First-principles data

1. a free-standing (-111) film of 6 cation layers cut from monoclinic (P21/c) ZrO2, with 2 H2O taken up on each face, doped with 2 Al for Zr and 1 O vacancy per 44 Å² cell, dopants in the outermost cation layer: LDA on r2SCAN+rVV10 geometries (remark: the same calculation in r2SCAN+rVV10 missed its lab check; includes a lasting rearrangement of the host) segregation energy E<sub>seg</sub> relative to the slab centre (negative = favourable) -1.076 eV per Al